First-principles data

formula & system & method & remark & result \\
\hline
freestanding HfO2 membrane with (111) faces and 3 cation layers, derived from the polar oIII polymorph (Pca2_1) & polar axis: c, surface substitution: one O by 2 F, substitutions per face: 4, cell area: 45 Å² & r2SCAN+rVV10 & not checked against measurements; it may have no barrier to the lower form; only metastable & mean bond length of F bound to 1 cation (at the polarization's negative face) 1.88 Å; mean Bader charge of F bound to 1 cation (at the polarization's negative face) -0.64 e; mean bond length of F bound to 2 cations (at the polarization's negative face) 2.16 Å; mean Bader charge of F bound to 2 cations (at the polarization's negative face) -0.74 e; mean bond length of F bound to 3 cations (at the polarization's negative face) 2.19 Å; mean Bader charge of F bound to 3 cations (at the polarization's negative face) -0.77 e \\
a free-standing (-111) film of 3 cation layers cut from monoclinic (P21/c) Hf0.5Zr0.5O2 & Hf and Zr in alternate planes, with 4 × (O replaced by 2 F) on each face per 44 Å² cell & r2SCAN+rVV10 & not checked against measurements & mean bond length of F bound to 1 cation (at the face with the higher vacuum level) 1.89 Å; mean Bader charge of F bound to 1 cation (at the face with the higher vacuum level) -0.65 e; mean bond length of F bound to 2 cations (at the face with the higher vacuum level) 2.14 Å; mean Bader charge of F bound to 2 cations (at the face with the higher vacuum level) -0.74 e; mean bond length of F bound to 3 cations (at the face with the higher vacuum level) 2.27 Å; mean Bader charge of F bound to 3 cations (at the face with the higher vacuum level) -0.77 e \\